Computed values

Cs2KYBr6 [P21/c] by HSE06 hybrid DFT -> computed min. direct gap 5.49 eV
LiSrLaFeO6 [F-43m] by r2SCAN+U -> D_calc 5.71 g/cm³, energy relative to competing phases 63 meV/atom, electronic DOS g(EF) 0.39 per eV per atom
Ba3Ag2AuBi3 [P-62m] by r2SCAN meta-GGA -> D_calc 8.03 g/cm³, energy relative to competing phases 2 meV/atom, cohesive energy Ec 3.30 eV per atom, electronic DOS g(EF) 0.024 per eV per atom
K3Na2Se4I [R-3m] by r2SCAN+rVV10 -> energy relative to competing phases 29 meV/atom
Ba2PbTiO6 [Amm2] by r2SCANh -> computed min. direct gap 2.39 eV, D_calc 7.20 g/cm³, energy relative to competing phases 15 meV/atom
Cs2SbICl6 [Fm-3m] by r2SCAN+rVV10 -> net spin moment 0.0 μ_B/atom
CrTiOsO6 [P42nm] by r2SCAN+U -> volume 10 Å³ per atom
Ca3Mn5N8 [P-4] by r2SCAN meta-GGA (remark: the magnetic order is undecided) -> net spin moment 0.4 μ_B/atom